The (10-10) surface of W2Fe3Si (space group P63/mmc) (4.1 Å film) was studied in DFT (r2SCAN), where its net magnetic moment equals 1.30 μB/atom.
Within DFT-PBEsol, a (11-20)-oriented surface of IrCo₃Ni (space group R3m, #160) (5.1 Å slab) is found to have a net magnetic moment of 1.25 μB/atom.
The (010) surface of In2MnNiO6 (space group P21/c) (10.6 Å film) was studied in r²SCAN+rVV10, where its net magnetic moment equals 0.50 μB/atom.
Within DFT-PBEsol, Co₅Ni₄Ag₃ (space group Cm, #8) is found to have a net magnetic moment of 0.89 μB/atom.
A (110)-oriented surface of TaMn₂Si (space group Fm-3m, #225) (4.1 Å slab) was studied in hybrid DFT (HSE06), where its net magnetic moment equals 1.25 μB/atom.
A (001)-oriented surface of NiTi₂O₅ (space group Cmcm, #63) (4.9 Å slab) was studied in EV93, where its net magnetic moment equals 0.25 μB/atom.
brucite-type H₂CoO₂ was studied in rev-vdW-DF2, where its net magnetic moment equals 0.60 μB/atom.
A (010)-oriented surface of monoclinic wolframite-type CuWO₄ (space group P2/c, #13) (11.0 Å slab) was studied in HSEsol (remark: not the ground state), where its net magnetic moment equals 0.17 μB/atom.
Within hybrid DFT (HSE06), a (11-20)-oriented surface of Fe₂CoNi (space group R3m, #160) (6.2 Å slab) is found to have a net magnetic moment of 2.25 μB/atom.
Within DFT (r2SCAN), a (110)-oriented surface of TiAu₃Zn₂ (space group P4/mmm, #123) (10.8 Å slab) is found to have a net magnetic moment of 0.21 μB/atom.
Within HSE12s, the (100) surface of B19 TiAu (space group Pmma) (4.6 Å film) (remark: doubtful: the cells may be in different spin or electronic states, so their differences needn't come from the stated change) is found to have a net magnetic moment of 0.98 μB/atom.
Within hybrid DFT (HSE06), a (100)-oriented surface of CuNiO₂ (space group C2/m, #12) (12.1 Å slab) (remark: doubtful) is found to have a net magnetic moment of 0.25 μB/atom.
Within DFT-PBEsol, a (110)-oriented surface of V₂FeNiSn₂ (space group I-42d, #122) (8.1 Å slab) (remark: doubtful) is found to have a net magnetic moment of 0.19 μB/atom.
The (110) surface of MnFe2F8 (space group I-42m) (10.0 Å film) was studied in DFT-PBEsol (remark: not the ground state), where its net magnetic moment equals 1.24 μB/atom.
Ir4Pt2Al3Co3 (space group I4/mmm) was studied in r²SCAN-L, where its net magnetic moment equals 0.37 μB/atom.
RhCo (space group P4/mmm, #123) was studied in DFT-PBEsol, where its net magnetic moment equals 0.77 μB/atom.
The (110) surface of RuFe2Al3 (space group P4/mmm) (6.2 Å film) was studied in DFT (r2SCAN), where its net magnetic moment equals 0.70 μB/atom.
A (100)-oriented surface of Y₃Fe₂B₂N₃ (space group I4/mmm, #139) (6.8 Å slab) was studied in hybrid DFT (HSE06), where its net magnetic moment equals 0.45 μB/atom.
A (110)-oriented surface of MnPdGa₂ (space group P4/mmm, #123) (3.9 Å slab) was studied in DFT-PBEsol, where its net magnetic moment equals 0.81 μB/atom.
Mg₄Co (space group C2/c, #15) was studied in LDA+SOC, where its net magnetic moment equals 0.15 μB/atom.
A (001)-oriented surface of VO (space group P4/nmm, #129) (8.9 Å slab) was studied in mBEEF, where its net magnetic moment equals 0.82 μB/atom.
Within DFT (r2SCAN), Mn2FeCoC4 (space group C2) is found to have a net magnetic moment of 0.52 μB/atom.
A (001)-oriented surface of Pt₂Pd₂Ni₅ (space group C2/m, #12) (11.0 Å slab) was studied in AM05, where its net magnetic moment equals 0.57 μB/atom.
Within DFT-PBEsol, VSn₂ (space group P6₂22, #180) is found to have a net magnetic moment of 0.14 μB/atom.